r²SCAN run on MnCu₂SnTe₃Se (Cm) finished: avg. NN distance at the Mn site (4 neighbors) = 2.688 angstrom
r²SCAN run on Cu₂MnSnSSe₃ (Cm) finished: avg. NN distance at the Mn site (4 neighbors) = 2.510 angstrom
r²SCAN run on Mn₄SSe₃ (Cm) (remark: not the ground state) finished: avg. NN distance at the Mn site (4 neighbors) = 2.535 angstrom
PBEsol run on MnSbO₂I (P2₁/m) (remark: not the ground state) finished: avg. NN distance at the Mn site (4 neighbors) = 2.144 angstrom